DFT results

PET-OMAD-S (machine-learned potential) run on MgRh4Al3 [P4/mmm], neutral He interstitial, 32-atom cell, from the pure elements finished: defect formation energy = 4.83 eV
PBEsol run on orthorhombic MoSi4TaTi2 [Pmm2, orthorhombic], Mo_Ti[0] center (next to 4 Mo, 6 Si and 2 Ti), 32-atom supercell, referenced to the pure elements finished: defect formation energy = 0.89 eV
LDA run on In3GaAl2P6 [Cm], neutral P vacancy (site 6 of 6), 36-atom cell, from the pure elements (remark: doubtful: it includes the strain energy of another functional's geometry) finished: defect formation energy = 3.04 eV
optB88-vdW run on Sn4S6SeTe [P3m1], neutral S vacancy (site 5 of 6), 36-atom cell, from the pure elements (remark: doubtful: it includes the strain energy of another functional's geometry) finished: defect formation energy = 1.57 eV
r²SCAN run on Rh3PtGa2 [P2/m], neutral Ga-on-Pt antisite, 24-atom cell, from the pure elements finished: defect formation energy = -0.95 eV
PBEsol run on tetragonal Ga4GeSr2Zn3 [P-4m2, tetragonal], Sr_Zn[0] center (4-fold site), 30-atom supercell, referenced to the pure elements finished: defect formation energy = 1.11 eV
PBEsol run on tetragonal InSn3Te4 [P4/mmm, tetragonal], V_Te[0] center (next to 6 Sn), 32-atom supercell, referenced to the pure elements finished: defect formation energy = 1.86 eV
r²SCAN run on Pt12AgZn3 [P4/mmm], neutral Zn-on-Pt antisite (site 2 of 5), 32-atom cell, from the pure elements finished: defect formation energy = -0.66 eV
PBEsol run on cubic RuV15 [Pm-3m, cubic], v_V[0] center (site 4 of 4), 32-atom cell, Ru-rich growth conditions finished: defect formation energy = 2.73 eV
r²SCAN run on tetragonal Al4Fe3Zn [P4/mmm, tetragonal], Al_Fe[0] center (site 1 of 3), 32-atom supercell, referenced to the pure elements (remark: doubtful) finished: defect formation energy = 0.32 eV
MACE-MPA-0 (machine-learned potential) run on trigonal C2Ge5Si5 [P3m1, trigonal], Si_C[0] center (4-fold site), 36-atom supercell, referenced to the pure elements finished: defect formation energy = -1.51 eV
r²SCAN run on cubic MgSe4Zn3 [P-43m, cubic], V_Se[0] center, 32-atom supercell, referenced to the pure elements finished: defect formation energy = 4.00 eV